Calculated properties

Crystal	System	Functional	Remark	Result
clean (110) surface of tantalum	C atom (bonded to H, 2 C and Hf, and to 3 Ta of the surface) of intact adsorbed HfCp(NMe2)3, coverage 0.81 × 10¹⁴ cm⁻²	r²SCAN ΔSCF on r²SCAN+rVV10 geometries	its lab check passed, but had no case like this; partly dissociated, with a bond stretched by over 18%	BE(C 1s) relative to the Fermi edge with single-line experimental calibration 285.16 eV
Ru(0001) surface with a 1/4 ML p(2×2) oxygen adlayer in hcp hollow sites	C atom (bonded to H, 2 C and Mo; one of 2 alike) of intact adsorbed Mo(C6H6)2, coverage 0.99 × 10¹⁴ cm⁻²	r²SCAN ΔSCF on r²SCAN+rVV10 geometries	its lab check passed, but had no case like this; partly dissociated, with a bond stretched by over 18%; at best metastable, as a reacted form is lower; a bond of the surface opens	BE(C 1s) relative to the Fermi edge with single-line experimental calibration 283.89 eV
clean (110) surface of molybdenum	C atom (in C4H12N2Ti; bonded to 3 H and N; C-N 1.46 Å; one of 3 alike) of the adsorbed product of the step Ti(NMe2)3* → Ti(NMe2)2* + NMe2* (earlier: Ti(NMe2)4 dissociates at its bond to NMe2), coverage 0.89 × 10¹⁴ cm⁻²	RPBE ΔSCF on r²SCAN+rVV10 geometries	its lab check passed, but had no case like this; the product may have lower forms	BE(C 1s) relative to the Fermi edge with single-line experimental calibration 285.50 eV
monoclinic HfO2(-111) hydroxylated to 2.3 bridged and 2.3 terminal OH groups/nm²	C atom (in C5O5W; bonded to O and W; C-O 1.14 Å, C-W 2.07 Å; one of 4 alike) of the adsorbed product of the step W(CO)6 → W(CO)5* + CO, coverage 0.76 × 10¹⁴ cm⁻²	HSE06 ΔSCF on r²SCAN+rVV10 geometries	its lab check passed, but had no case like this; the product may have lower forms	C 1s core-level binding energy (CLBE, from the surface's pre-adsorption vacuum level, aligned to one measured peak) 292.53 eV
hydroxyl-covered monoclinic ZrO2(-111) with a bridging OH density of 4.5 × 10¹⁴ cm⁻²	C atom (bonded to 3 C) of intact adsorbed benzaldehyde, coverage 0.75 × 10¹⁴ cm⁻²	PBEsol ΔSCF on r²SCAN+rVV10 geometries	its lab check passed, but had no case like this; a bond of the surface opens	C 1s core-level binding energy (CLBE, from the surface's pre-adsorption vacuum level, aligned to one measured peak) 289.61 eV
hydroxylated (0001) slab of hexagonal La2O3 (OH coverage: 10.0 nm⁻²)	C atom (in C5H7O2; bonded to H and 2 C) of reacted acetylacetone (enol) (split into C5H7O2 (on La) and H (on O)), coverage 0.83 × 10¹⁴ cm⁻²	PBEsol ΔSCF on r²SCAN+rVV10 geometries	its lab check passed, but had no case like this; one of several forms of this termination; the surface is metastable, as it has a lower form; other products may be lower; a little less sure, as it converged slowly	C 1s core-level binding energy (CLBE, from the surface's pre-adsorption vacuum level, aligned to one measured peak) 288.19 eV
pristine (101) facet of anatase TiO2	C atom (bonded to 2 H, C and S) of intact adsorbed EtSH, coverage 0.86 × 10¹⁴ cm⁻²	HSE06 ΔSCF on r²SCAN+rVV10 geometries	its lab check passed, but had no case like this	C 1s core-level binding energy (CLBE, from the surface's pre-adsorption vacuum level, aligned to one measured peak) 291.11 eV
(2×1)-reconstructed Si(100) surface with one Si–NH2 and one Si–H per dimer, all Si–NH2 on the same side of the row	C atom (bonded to 3 H and Ga; one of 3 alike) of intact adsorbed GaMe3, coverage 0.85 × 10¹⁴ cm⁻²	r²SCAN ΔSCF on r²SCAN+rVV10 geometries	its lab check passed, but had no case like this	C 1s core-level binding energy (CLBE, from the surface's pre-adsorption vacuum level, aligned to one measured peak) 287.38 eV
clean (111) surface of rhodium	C atom (in C4CrO4; bonded to O and Cr) of reacted Cr(CO)6 (split into C4CrO4 (on Rh) and 2 × CO (on Rh)), coverage 1.01 × 10¹⁴ cm⁻²	PBEsol ΔSCF on r²SCAN+rVV10 geometries	its lab check passed, but had no case like this; other products may be lower	BE(C 1s) relative to the Fermi edge with single-line experimental calibration 285.35 eV
α-cristobalite SiO2(101) with 4.9 single silanols per nm²	C atom (in C4H10BO2; bonded to 3 H and C; one of 2 alike) of the adsorbed product of the step O-H* + B(OEt)3 → O-B(OEt)2* + EtOH, coverage 0.61 per nm²	r²SCAN ΔSCF on r²SCAN+rVV10 geometries	its lab check passed, but had no case like this; the product may have lower forms	C 1s core-level binding energy (CLBE, from the surface's pre-adsorption vacuum level, aligned to one measured peak) 290.31 eV
clean β-Si3N4(10-10) slab	C atom (bonded to H, 2 C and Ru; one of 10 alike) of intact adsorbed RuCp2, coverage 0.76 × 10¹⁴ cm⁻²	r²SCAN ΔSCF on r²SCAN+rVV10 geometries	its lab check passed, but had no case like this	C 1s core-level binding energy (CLBE, from the surface's pre-adsorption vacuum level, aligned to one measured peak) 291.54 eV
hydroxylated (010) face of beta-Ga2O3 bearing 5.8 terminal and 5.8 bridging OH groups per square nanometer	C atom (in C5H7O2; bonded to 3 H and C; 1.5 Å above the adsorbate-free surface's top heavy atom) of reacted acetylacetone (enol) (split into C5H7O2 (on Ga) and H (on O)), coverage 0.73 × 10¹⁴ cm⁻²	HSE06 ΔSCF on r²SCAN+rVV10 geometries	its lab check passed, but had no case like this; other products may be lower	C 1s core-level binding energy (CLBE, from the surface's pre-adsorption vacuum level, aligned to one measured peak) 289.99 eV